DFT results

Formula & Case & Functional & Remark & Result \\
\hline
oxygen vacancy with 2 incorporated fluorine atoms near the interface of amorphous SiO$_2$ on amorphous InGaZnO$_4$ & 0.7 Å into the amorphous InGaZnO4 from interface 2 & HISS & one site in one model; not checked against measurements & energy required to remove 2 F as free atoms, with the charge staying at 0 10.85 eV \\
oxygen vacancy with 2 incorporated fluorine atoms near the interface of amorphous Al$_2$O$_3$ on amorphous InGaZn$_4$O$_7$ & 1.9 Å into the amorphous Al2O3 from interface 1 & HISS & one site in one model; not checked against measurements & energy required to remove 2 F as free atoms, with the charge staying at 0 12.53 eV \\
oxygen vacancy with 2 incorporated fluorine atoms near the interface of amorphous HfO$_2$ on amorphous In$_2$O$_3$ & 0.0 Å into the amorphous HfO2 from interface 1 & r²SCAN & one site in one model; a lower structure may be missing; includes a wider rearrangement of the stack; not checked against measurements & binding energy against dissociation into 2 free F atoms (positive = bound), at E$_F$ = E$_V$ of amorphous In$_2$O$_3$ 6.87 eV; E$_B$ (positive = exothermic binding) from 2 atomic F, midgap E$_F$ in a-In$_2$O$_3$ 7.99 eV; binding energy of 2 F relative to free atoms (positive = bound), with the Fermi level at the conduction band minimum of amorphous In$_2$O$_3$ 9.12 eV \\
oxygen vacancy with 2 incorporated fluorine atoms near the interface of amorphous Al$_2$O$_3$ on amorphous InGaZnO$_4$ & 0.7 Å into the amorphous InGaZnO4 from interface 2 & HISS & one site in one model; not checked against measurements & energy required to remove 2 F as free atoms, with the charge staying at +1 10.30 eV; energy required to remove 2 F as free atoms, with the charge staying at 0 10.93 eV \\